{"formula": "HfPdNiAl", "sg": "P63mc", "xc": "DFT-PBEsol", "remark": "without LO-TO splitting", "top zone-centre optical mode [cm-1]": 342}